PtNiGeSi (1 1 0) [#99] (9.4 Å film) was studied in optB88-vdW (remark: doubtful: it includes the strain energy of another functional's geometry), where its surface energy equals 0.71 J/m2.
Within PBEsol, LiAuSn2 (10-10) [#164] (3.8 Å film) is found to have a surface energy of 0.62 J/m2.
Within PBEsol, ordered ZnS0.5Se0.5 (11-20) [#160] (7.8 Å film) is found to have a surface energy of 0.44 J/m2.
Within revPBE, the (11-20) surface of Sn2GeSeTe2 [P3m1] (6.4 Å film) (remark: doubtful: it includes the strain energy of another functional's geometry) is found to have a surface energy of 0.21 J/m2.